{"compound": "CH₃C adsorbate on Mo(110)", "method": "rev-vdW-DF2", "nearest surface Mo distance from adsorbate C [Å]": 2.07, "d_C–C of the adsorbed species [Å]": 1.52, "length of the C–H bond in the adsorbed state [Å]": 1.10}